Computed values

We ran r2SCAN meta-GGA on chalcopyrite-type ZnGeP2 and found that its formation enthalpy is -0.3 eV per atom. Experimentally, it has a formation enthalpy of -96.7 kJ/mol. When BaSrTiO4 (I4mm) is calculated with r2SCAN meta-GGA, the formation enthalpy is -3.3 eV per atom. Measurements on BaSrTiO4 (phase not stated) find a formation enthalpy of -2276.1 kJ/mol. When monoclinic Cl2 I1 S1 (No. 12) is calculated with r²SCAN+rVV10, the formation enthalpy is -0.1 eV per atom. When hexagonal strontium copper germanide (SrCuGe) (No. 194) is calculated with r2SCAN meta-GGA, the formation enthalpy is -0.5 eV per atom. We ran r2SCAN meta-GGA on monoclinic strontium thorium manganese arsenide (Sr2ThMn2As4) (No. 12) and found that its formation enthalpy is -1.2 eV per atom. When Rb2Sr2W3O12 (C2) is calculated with r2SCAN meta-GGA, the formation enthalpy is -2.6 eV per atom. When tetragonal intermetallic Rh2CoGa (No. 123) is calculated with r2SCAN meta-GGA, the formation enthalpy is -0.3 eV per atom. When Na2LiNbO4 (P2/c) is calculated with r2SCAN meta-GGA, the formation enthalpy is -2.5 eV per atom.